DFT results

compound  space group  case  method  remark  result
amorphous InGaO_x (In/Ga = 3/1)  -  O atom (bonded to 3 In and 1 Ga at 1.96 to 2.28 Å), defect-free, quenched sample 5  r²SCAN with semicore states  such values missed their lab check; a learned potential made the glass  ¹⁷O QCC (C_Q) -2.70 MHz
reaction MoCp(CO)* → Mo(Cp)* + CO* on Mo(111)  -  -  harmonic transition-state theory on optB88-vdW//rev-vdW-DF2  the same calculation in rev-vdW-DF2 missed its lab check on barriers; an adsorbate's ring lies on the surface, and has nearly left its metal  log10 of the rate constant of the forward reaction in s⁻¹ at 200 °C 11.8; log10 of the rate constant of the forward reaction in s⁻¹ at 300 °C 12.1; log10 of the rate constant of the forward reaction in s⁻¹ at 400 °C 12.2
K-doped polar orthorhombic HfO2 (Pca2₁) with K on 6.25% of cation sites and charge-compensating vacancies on 4.69% of O sites  -  stress-free, one quasi-random Hf30K2O61 cell  DFT (LDA)  not checked against measurements; the polar phase is strongly distorted  unit-cell dimension a 5.158 Å; unit-cell parameter b 4.993 Å; c-axis lattice parameter 5.053 Å
SiH3CH3* → CH3* + SiH3* step on Si-terminated tetragonal-phase MoSi2(112) at a CO pre-coverage of 9.7 nm⁻²  -  1.24 nm² cell  RPBE//rev-vdW-DF2  the layer has a lower arrangement that the search missed; the barrier may be too high, as the path starts above the reactants' lowest state; the surface itself rearranges; counts from the reactant's rearranged layer; the top may be too high, as its layer is in a higher form than the reactant's; may include a further rebuilding of the surface; the clean surface was searched harder than the layer; only an estimate, as no saddle converged  transition-state destabilization relative to the clean surface, both energies referenced to the gas (positive = less stable) 1.58 eV
Cu3Sn  Pmmn  D0a structure, axes b < c < a, in shear on (010) along [100], other stresses relaxed  DFT-r2SCAN  -  strain along the plane normal under 19.2% shear 4.9 %; strain along the plane normal under 21% shear 5.6 %
amorphous GaZnO_x (Ga/Zn = 1/1)  -  O atom (bonded to 2 Ga and 2 Zn; 3.34 Å from the defect) at an O vacancy holding one H (charge +1; as H on metal; the missing O was bonded to 2 Ga and 1 Zn; nearest metals Zn at 1.9 Å, Ga at 2.0 Å, Ga at 3.1 Å, Zn at 3.3 Å and Zn at 3.5 Å)  HSE06 on r²SCAN geometries  such values missed their lab check; a learned potential made the glass; the sign means little, as η is near 1  ¹⁷O QCC (C_Q) -2.68 MHz
a 2-atom Sb cluster on bare Si(100), with buckled dimers (p(2×2))  -  lowest flat-lying form  r²SCAN+rVV10  -  shortest Sb-Sb distance in the cluster 2.88 Å; distance to the nearest surface Si atom 2.62 Å; Bader net charge on the supported cluster (positive = electron-deficient) 0.03 e; m_s of the cluster (Hirshfeld, net) 0.0 μB; cluster–substrate binding energy excluding the relaxation of the detached cluster (positive = bound) 5.32 eV
amorphous Ga2O3  -  O atom (bonded to 3 Ga; 3.85 Å from the defect) at an O vacancy holding one H (charge -1; as H on metal; the missing O was bonded to 3 Ga; nearest metals Ga at 1.7 Å, Ga at 1.7 Å, Ga at 2.0 Å, Ga at 3.3 Å and Ga at 3.3 Å)  HSE06 on r²SCAN geometries  such values missed their lab check; a learned potential made the glass; metals trap two of the electrons  ¹⁷O QCC (C_Q) 5.48 MHz
diamond-cubic germanium  -  (Vac_Ge + F_i) complex, at the measured lattice, charge 0, spin 1/2, about Cs symmetry, nucleus: Ge with 4 Ge at 2.43 to 2.45 Å, 2.43 Å from the atom with the most spin  DD-PBE0 on HSE06 geometries  sensitive to the k-mesh; the isotropic part lacks core polarization  isotropic ⁷³Ge hyperfine constant -9.59 MHz; ⁷³Ge anisotropic hf coupling A_aniso (A∥ = A_iso + 2A_aniso) -2.34 MHz
Ru dissolved interstitially in a-SiCN:H with 21% H  -  mean over cells' lowest sites  DFT-r2SCAN  not checked against measurements; the glass is a bond-switching model; charge or spin leaves the guest in some cells; an electronic state is unsure; the guest binds to a flaw of the glass in some cells  transition level ε(+/0) measured from the VBM 0.41 eV
a 3-atom Ta cluster on bare β-Si3N4(0001)  -  lowest form found, unreacted with the surface  r²SCAN+rVV10  this method missed its lab check; an atom lies within the surface; the intact adatom is only metastable; rests on an intact structure that is metastable against reacting with the surface; the surface is metastable, as it has a lower form  binding energy of one atom to the rest of the adsorbed cluster, relative to an isolated adatom (positive if bound) -0.60 eV
reaction Ta((CH3)3CN)(HN(CH3)2)(N(CH3)2)(NH)* → Ta((CH3)3CN)(N(CH3)2)(NH)* + HN(CH3)2* on N-terminated ε-TaN(10-11)  -  -  harmonic transition-state theory on r²SCAN+rVV10//rev-vdW-DF2  the same calculation in rev-vdW-DF2 missed its lab check on barriers; only an estimate, as no saddle converged  log10 of the rate constant of the forward reaction in s⁻¹ at 200 °C 6.9; log10 of the rate constant of the forward reaction in s⁻¹ at 300 °C 8.2; log10 of the rate constant of the forward reaction in s⁻¹ at 400 °C 9.1; 300 °C reverse rate constant per site at unit coverages, log10(k/s⁻¹) -4.1
nitrided 4H-SiC/SiO2 stack with (0001) and (000-1) interfaces  -  Si atom (bonded to 3 O at 1.62 to 1.64 Å and 1 C at 1.96 Å; 1.0 Å from the defect's centre; 1.4 Å into the amorphous SiO2 from the interface at the C face (000-1) of 4H-SiC) at an O vacancy (charge 0; 0.6 Å into the amorphous SiO2 from the interface at the C face (000-1) of 4H-SiC) in a stack  PBEsol ΔSCF on HSE06 geometries  atoms' shifts narrowly missed their lab check; one small model of the interface; a lower structure may be missing; the frozen core made Si's shifts 12% too large in test molecules; includes this model's interface dipole  Si 2p binding energy shift with respect to the average in the interior of defect-free 4H-SiC 2.07 eV; initial-state contribution to the Si 2p core-level shift relative to the mean line position inside defect-free 4H-SiC 1.16 eV; final-state term of ΔBE(Si 2p) vs. avg. BE inside defect-free 4H-SiC 0.91 eV
dimolybdenum carbide (Mo2C)  Pbcn  ζ-Fe2N-type structure, axes a < c < b, in shear on (010) along [001], other stresses relaxed  DFT-r2SCAN  this method missed its lab check; in r2SCAN an instability sets in before the peak  theoretical shear strength at the first true-stress peak 19.8 GPa; ideal-strength-to-shear-modulus ratio 0.132
gaseous Sn(C6H11S)4 (C6H11S has SMILES [S-]C1CCCCC1)  -  from the crystal with space group P42/n, 2 formula units per primitive cell  rev-vdW-DF2  -  lowest harmonic wavenumber 11 1/cm
missing O atom with S added, near the boundary of amorphous HfO2 on amorphous In2O3  -  2.4 Å into the amorphous In2O3 from interface 1  TASK  one site in one model; the glass itself may hold the carrier; the passivant doesn't stay bonded at the defect; a nearby site is lower; a lower state of another sort isn't counted; includes a wider rearrangement of the stack; the same calculation in HSE06 missed its lab check  +6/+4 trap level above the valence band edge of amorphous In2O3 1.16 eV
monoclinic hafnium oxide  -  (S_O + S_O) complex, charge +1, spin 1/2, on the O site with 3 Hf at a mean 2.08 Å and the O site with 3 Hf at a mean 2.08 Å, about C1 symmetry, nucleus: Hf with 6 O at 2.04 to 2.25 Å and 1 S at 2.55 Å, 5.09 Å from the atom with the most spin  PBEsol on HSE06 geometries  this charge is never the stable one  Voronoi spin population of the atom 0.068 electrons
clean TiC(100) surface  -  ordered monolayer of the phosphonic acid C4H11O3P (R-PO(OH)2 → RPO3H* + ½ H2, R = butyl), 3.06 molecules per nm², 2 per cell  rev-vdW-DF2  -  total number of gauche linkages in the tails 0 per cell; mean number of surface anchoring bonds 2 per molecule; average O(molecule)–Ti(surface) bond distance 2.06 Å
prereactive complex of the gas-phase abstraction Zr(N(CH3)2)4 + OH → Zr(CH3NCH2)(N(CH3)2)3 + H2O  -  doublet  PW6B95-D3(BJ)//ωB97X-D3(BJ)  not checked against measurements  relative enthalpy ΔH at 298 K (isolated reactants taken as zero) -237.5 kJ mol⁻¹
4H-silicon carbide  -  Cl_C, 4H polytype, hexagonal (h) C site, charge -1, no free-carrier scattering, 1e20 defects/cm³  r²SCAN + T-matrix and Boltzmann transport  this method missed its lab check on dopants that give free carriers; the defect's scattering is probably a little low  mean phonon relaxation rate due to defect scattering at 2 THz 0.19 ns⁻¹; mean phonon relaxation rate due to defect scattering at 3 THz 1.2 ns⁻¹; mean phonon relaxation rate due to defect scattering at 4 THz 5.4 ns⁻¹; mean phonon relaxation rate due to defect scattering at 6 THz 110 ns⁻¹; mean phonon relaxation rate due to defect scattering at 8 THz 180 ns⁻¹; mean phonon relaxation rate due to defect scattering at 12 THz 130 ns⁻¹
aqueous conversion of [Zn(C4H13N3)(H2O)3]²⁺ (octahedral, singlet, ligand bound by 3 amine N) to [Zn(C4H13N3)(H2O)]²⁺ (tetrahedral, singlet, ligand bound by 3 amine N)  -  balanced by liquid water; ligand, in any protonation state: diethylenetriamine  PBE0-D3(BJ)/SMD//B3LYP-D4 with no outer waters  not checked against measurements  standard Gibbs energy change at 25 °C -1.4 kJ mol⁻¹
ordered Hf0.5Zr0.5O2  Pc  (Sr_Hf + Ti_Hf) complex, polar orthorhombic phase, Hf and Zr in alternate (001) planes, charge -1, spin 1/2, about C1 symmetry, nucleus: Ti with 6 O at 1.77 to 2.22 Å, part of the defect, 3.87 Å from the atom with the most spin  DD-PBE0 on HSE06 geometries  transition-metal guests' couplings missed their lab check; this charge is never the stable one  isotropic hyperfine parameter a for ⁴⁷Ti 0.01 MHz; A_dip(⁴⁷Ti) (A∥ = A_iso + 2A_dip) -0.05 MHz
SiCl4 adsorbed on Si-terminated IrSi(011) (axes b < a < c) precovered with 3.8 PF3 per nm²  -  1.57 nm² cell  RPBE//rev-vdW-DF2  the same calculation in rev-vdW-DF2 missed its lab check on clean surfaces  E_ad (negative = bound) 0.34 eV; adsorption energy difference from the bare surface (positive if weaker) 0.06 eV
RuSi  Pm-3m  Ag migration by the vacancy mechanism, on Ru's site, paired with a vacancy of Ru  optB86b-vdW on r²SCAN geometries  the same calculation in r2SCAN missed its lab check; may not be converged with the cell's size; an upper bound  activation energy of diffusion at a fixed vacancy concentration 3.22 eV